Computed values

formula & case & functional & remark & energy barrier for hopping into an adjacent W vacancy [eV] \\
\hline
Sn substituted at the W position in non-crystalline W$_{36}$Si$_{14}$N$_{50}$ & averaged over sites & PBEsol on r2SCAN geometries & not checked against measurements; a learned potential made the glass; the glass settled further at some sites; sites were chosen for an easy hop of the host's atom & 1.20 \\